According to PBEsol, a (001) slab of alpha-ZrSi (thickness t = 10.6 Å) has a surface energy γ of 2.5 J m-2.

At the r2SCAN level, a (10-10) slab of wurtzite InSb (thickness t = 15.9 Å) shows a CBM depth below vacuum of 4.0 eV. As measured, InSb (F-43m) has an electron affinity of 4.6 eV.

At the PET-OMAD-S (machine-learned potential) level, a (11-20) slab of Al4C2Si (space group R-3m) (thickness t = 3.6 Å) shows a surface energy γ of 1.3 J m-2.

According to r2SCAN, a (11-20) slab of ZrHfN2 (space group P-6m2) (thickness t = 7.9 Å) has a mean NN distance of 2.156 angstrom, a film thickness t from the outermost nuclear positions of 6.328 angstrom and a shortest nearest-neighbor distance of 2.063 angstrom.

At the PBE level, the (100) surface of CsRbGa2S4 (space group C2) (14.1 Å film) shows a surface energy γ of 0.2 J m-2.

At the PBEsol level, Ti2GeO6 (space group C222) (remark: doubtful: the cell and its end members may not have kept one structure) shows an enthalpy of mixing ΔH_mix from the P6222 end members TiO2 and GeO2 of -19.22 meV atom⁻¹.

At the PBEsol level, a (11-20) slab of MoTiC (space group P3m1) (thickness t = 4.5 Å) shows a surface energy γ of 3.2 J m-2.

According to r2SCAN, Al3BP4 (space group P-43m) has an enthalpy of mixing ΔH_mix from the F-43m end members BP and AlP of 173.1 meV atom⁻¹.

At the PBEsol level, a Cd substitutional on Zn (CdZn) in wurtzite ZnS (1 in every 18 substituted) shows a ΔE_sub of 0.5 eV.

At the HSE06@PBE level, a (010) slab of Te2GeO6 (space group P21/c) (thickness t = 6.9 Å) shows a calculated band gap of 3.7 eV.

According to LDA, a Zn substitutional on Co (ZnCo) (6-fold site) in Co5Y (space group P6/mmm) (dopant: Zn, 10%) has a DOS near E_F (about ±0.4 eV) of 1.443 states/eV per atom, a degree of spin polarisation around E_F of -48.76 %, a net spin magnetisation per cell of 10.38 μ_B and a maximum atom-resolved spin moment of 1.361 μ_B.

At the PBE level, the (010) surface of NbMn (space group Cmmm) (4.5 Å film) shows a net spin moment of 0.4 μB/atom.

At the PBE+D3(BJ) level, an ultrathin sheet of Al2MgH8 (space group P-3m1) (2-layer) shows a calculated minimum direct energy gap of 4.854 eV.

According to HSE06@PBE, a (001) slab of GaBiO3 (space group C2/m) (thickness t = 13.8 Å) has a CBM depth below vacuum of 2.9 eV.

According to PBE, a neutral La vacancy in CaLaSn (space group P63/mmc) (36-atom cell, from the pure elements) has a formation energy E_f of 0.5 eV.

According to revPBE, a (110) slab of Cu2Co (space group I4/mmm) (thickness t = 5.2 Å) has a net spin moment of 0.6 μB/atom.